First-principles data

Q: What does r2SCAN+rVV10 give for Au(111) on a CaWO4(001) substrate?
A: The metal–substrate distance is 2.61 angstrom.

Task: estimate the r2SCAN+rVV10 result for Rh(111) on Hf-ended SrHfO3(010) (orthorhombic perovskite structure).
Answer: metal–substrate distance 2.05 angstrom